First-principles data

When the Sn-H pair (Sn_Hf–H_i) in monoclinic hafnium oxide (No. 14) (charge 0, spin 1/2, about C1 symmetry, nucleus: O with 1 H at 0.97 Å, 2 Hf at 2.14 to 2.24 Å and 1 Sn at 2.29 Å, 2.29 Å from the atom with the most spin) is calculated with DD-PBE0 on HSE06 geometries (remark: this charge is never the stable one), the isotropic ¹⁷O hyperfine coupling a is -80.5 MHz, the axial ¹⁷O hyperfine coupling b (A∥ = a + 2b) is -8.74 MHz, the quadrupole coupling eQVzz/h of ¹⁷O is -6.38 MHz and the net spin on the atom (in its Voronoi cell) is 0.062 electrons.
When La on Al's site in α-Al2O3 (R-3c) (charge +1, spin 1/2, about C1 symmetry, nucleus: O with 4 Al at 1.86 to 1.98 Å, 2.59 Å from the atom with the most spin) is calculated with DD-PBE0 on HSE06 geometries, the isotropic ¹⁷O hyperfine coupling a is -3.25 MHz, the axial ¹⁷O hyperfine coupling b (A∥ = a + 2b) is -3.95 MHz, the quadrupole coupling eQVzz/h of ¹⁷O is 2.24 MHz and the net spin on the atom (in its Voronoi cell) is 0.020 electrons.